According to r2SCAN meta-GGA, an O atom (bonded to 1 In, 1 Ga and 1 Zn; 3.89 Å from the defect) at an O vacancy holding one H (charge +1; as H on metal; the missing O was bonded to 1 In, 1 Ga and 2 Zn; nearest metals Zn at 1.8 Å, In at 2.2 Å, Zn at 2.3 Å, Zn at 3.0 Å and Ga at 3.1 Å) in amorphous InGaZnO4 (cooled at 3 K/ps) (remark: not checked against measurements; a learned potential made the glass; without the cell's charged background, about 0.2 eV higher per unit of positive charge; with the core hole its sign may differ) has an initial-state O 1s binding energy relative to the average for oxygen in the defect-free film of -0.32 eV and an initial-state contribution to the O 1s binding energy shift, referenced to the same atom with no defect present of 0.04 eV.